DFT results

In2Ga4Te3Se3 (Cm), two-dimensional (2D) nanosheet, 1-layer by r²SCAN+D3(BJ) (remark: doubtful) => E_vac − E_VBM 5.6 eV
Ga7P6As (Cm), Ge atom occupying a P lattice site (site 4 of 6), 1 in every 12 substituted by DFT (r2SCAN) => cell length a 12.91 angstrom, unit-cell edge length b 3.860 angstrom, lattice constant c 11.74 angstrom, average distance from the dopant site to its 4 nearest neighbors 2.420 angstrom, change in average atomic volume 0.949 %